DFT results

## η-carbide-type Ti$_{3}$Cu$_{3}$O, $\mathrm{Se_{O}}$, 1 in every 4 substituted
r2SCAN meta-GGA results
substitution energy: 5.36 eV

## InGaZnO$_{4}$ in #160, $\mathrm{Br_{O}}$ (next to 3 Ga), 1 in every 28 substituted
DFT (PBEsol) results
substitution energy: 5.39 eV

## RbH$_{2}$OF in #62, $\mathrm{Se_{F}}$, 1 in every 8 substituted
SevenNet-0 (machine-learned potential) results
substitution energy: 4.59 eV

## Hg2Zn2SeTe3 in Pm, P substituting for Se (site 1 of 2), 1 in 4
DFT-LDA results
remark: doubtful: it includes the strain energy of another functional's geometry
substitution energy: 0.92 eV